silicon on the hafnium site near the interface of a-HfO2 on a-In3GaZn2O8, within a-HfO2, 2.5 Å beyond interface 1, first shell of 8 O | HSE (remark: one site in one model; involves a charge at which the stack's own anions bond to each other; not converged with the cell's size; this method missed its lab check) | (+2/0) charge transition level above the a-In3GaZn2O8 VBM 1.08 eV | trap level (+2/0) below EC of a-In3GaZn2O8 1.18 eV | (+2/0) charge transition level above the a-HfO2 VBM 1.52 eV | trap level (+2/0) below EC of a-HfO2 4.03 eV